DFT results

Ag2Na4Se3 [Imm2, #44], temperature: 300 by PET-MAD, anharmonic (SCPH), static frequency at 300 K, on a structure that the potential relaxed and DFT didn't => lowest static optical phonon frequency at Γ (SCPH, ML potential, 300 K) 23 cm⁻¹
CIn7Mo2 [P-3m1, #164] by DFT-r2SCAN => hyperbolic window width ΔE 0.00 eV, CIE 1976 a,b chroma 2, lightness in CIE L*a*b* colour space 92, CIE a* 0.00, CIE b* 2, smallest principal plasma frequency ħω_p 2.97 eV
Os2Pt [R-3m, #166] by DFT-r2SCAN => TDDFT absorption depth at 30.4 nm 14.7 nm, TDDFT absorption depth at 58.4 nm 3.5 nm, reflectance at a wavelength of 30.4 nm from time-dependent density functional theory 2.15 %, reflectance at a wavelength of 58.4 nm from time-dependent density functional theory 36.7 %
GeO6PbTe [P312, #149] by DFT-r2SCAN => rigidity modulus 53 GPa, tensile modulus 138 GPa
LuMo6Se8 [R-3] by r2SCAN, for the best-conducting or the mean polarisation (remark: above a zero of ε1 at 0.45 eV that is too damped to count) => energy of the lowest-lying plasmon mode for the most conducting or the mean polarization 21.72 eV
HRh3Y [Pm-3m, #221] by DFT-r2SCAN => spread of SC gap Δ(k) over the FS, r2SCAN 171 %, clean-limit coherence length (r2SCAN) 207 nm, r2SCAN London penetration depth λL in the clean limit 43 nm, r2SCAN-calculated λ × mean-squared phonon energy 417 meV², Allen–Dynes logarithmic average frequency 21.8 meV
Ba4Nb2O9 [P6_3/m, #176] by DFT-HSE06 => theoretical band gap 5.17 eV
HHf2NbS6 [R3m, #160] by r2SCAN+D4 => theoretical band gap 1.08 eV
Hf2Se6Tl [Immm, #71] by r2SCAN+rVV10 => net spin moment 0.00 μ_B/atom
K3Nb(O2)4 [I-42m] by r2SCAN+rVV10 => heat of formation -1.58 eV atom⁻¹
BeCN2 [P1] by DFT-HSE06 => theoretical min. direct gap 3.33 eV
As2Mg4Se [Fd-3m, #227] by r2SCAN+rVV10 => net spin moment 0.00 μ_B/atom